Calculated properties

- Bi2 Zn1 (No. 164), [1-100]–[0001] shear strain: +5.4%: OFR2 (remark: doubtful: the cells may differ in a second way, such as a distortion that only some of them made, so their differences needn't come from the stated change) density of electronic states g(E) within roughly 0.2 eV on either side of the Fermi level 0.388 states/eV per atom
- Ag4 As1 Ba2 Sn3 (No. 115): vdW-DF-cx density of electronic states g(E) within roughly 0.2 eV on either side of the Fermi level 0.451 states/eV per atom
- CuAu2Sn4 (C2/m): r2SCAN density of electronic states g(E) within roughly 0.2 eV on either side of the Fermi level 0.321 states/eV per atom
- Cl1 I1 Ni1 O2 Sr2 (No. 107): OFR2 density of electronic states g(E) within roughly 0.2 eV on either side of the Fermi level 0.306 states/eV per atom, spin polarization ratio near the Fermi energy -65.08 %, highest spin magnetic moment among all atomic sites 0.984 Bohr magnetons